Calculated properties

compound  symmetry  method  result
LaY2Mg3Ir2Pt  Amm2  r²SCAN  D(E_F) with spin-orbit interaction 0.50 per eV per atom; cohesive energy including spin-orbit coupling 4.67 eV per atom
CuIr2Te4  #227  r²SCAN  D(E_F) with spin-orbit interaction 0.34 per eV per atom
Y2ScPt4Ga3  #115  r²SCAN  D(E_F) with spin-orbit interaction 0.55 per eV per atom
HfRuIrGa  #216  r²SCAN  D(E_F) with spin-orbit interaction 0.05 per eV per atom